Simulation summary

Compound, Case, Method, Remark, Segregation energy relative to a substitutional site in bulk NiAl (negative = favorable segregation) [eV]
Ti on the Al site at the coincidence interface between NiAl(110) and Ta-terminated TaN(0001) in the WC structure, "on the most strongly compressed Al site, 1.51 nm²/solute, 13:20 matched surface cells, rotated 16.1°, TaN strained by 1.5%/-0.6%", r2SCAN, "not checked against measurements; an idealized interface, with no sites tried inside the TaN", 0.29